Calculated properties

formula; case; theory; ²⁵Mg quadrupolar coupling constant CQ [MHz]; asymmetry parameter η; Voronoi atomic spin population ρ [electrons]; spin-up minus spin-down s occupation in the atom's PAW sphere [electrons]; l = 1 component of the spin population in the atom's PAW sphere [electrons]; d-projected spin magnetization within the atom's PAW sphere [electrons]
periclase (magnesium oxide); Va_Mg-Na_Mg complex, charge -1, spin 1, about C2v symmetry, nucleus: Mg with 6 O at 2.02 to 2.16 Å, 2.02 Å from the atom with the most spin, mean of 2 alike; HSE06 hybrid DFT; 3.00; 0.60; -0.005; -0.001; -0.002; -0.001